{"formula": "titanium at the Σ11 [1-10](113) symmetrical tilt grain boundary in body-centered cubic molybdenum", "case": "solute coverage 1.01 atoms/nm²", "xc": "r2SCAN", "remark": "this method missed its lab check", "min. E_seg, E(most stable segregation site) − E(most stable site in bulk Mo) [eV]": -0.28}